Computed values

PBEsol run on beta-silicon nitride, manganese interstitial defect, minimum-energy geometry along the jump path (remark: not checked against measurements) finished: relaxation volume (charge 0) = 2.2 Å³
HSE06-D3(BJ)//r²SCAN+rVV10 run on amorphous SiO2 surface with 1.4 free OH/nm², etch step (*O)2SiF2 + HCl(g) → (*O)SiClF2 + *OH (HCl breaking the Si-O back bond; once the site has reacted with 1 HF), Si site with initial bond lengths Si-F 1.58, 1.58 Å and Si-O 1.59, 1.60 Å, breaking the 1.60 Å bond, 1.45 nm² cell (remark: not checked against measurements; one patch of a glass that a learned potential made; one site of one small amorphous model; the surface is metastable, as it has a lower form) finished: adsorption energy before reaction (negative if bound) = -0.34 eV, reaction energy (from the separated reactants to the product) = 0.15 eV, reaction energy (from the separated reactants to the product, at the best site found) = -0.11 eV
HSE06 on r²SCAN geometries run on amorphous phase of In-Ga-Zn-O with 4:1:1 cation stoichiometry, Ga atom (bonded to 4 O at 1.83 to 1.89 Å), defect-free quenched configuration #3 (remark: such values missed their lab check; a learned potential made the glass) finished: quadrupole coupling C_Q of ⁷¹Ga = -9.5 MHz
a collision-limit estimate on PBE0-D3(BJ) run on the gas-phase reaction PbH → Pb + H (remark: not checked against measurements; spin-orbit coupling is treated only roughly) finished: log10 of an upper bound on the high-pressure rate constant in s⁻¹ (200 °C) = -4.9, log10 of an upper bound on the high-pressure rate constant in s⁻¹ (300 °C) = -1.6, log10 of an upper bound on the high-pressure rate constant in s⁻¹ (400 °C) = 0.8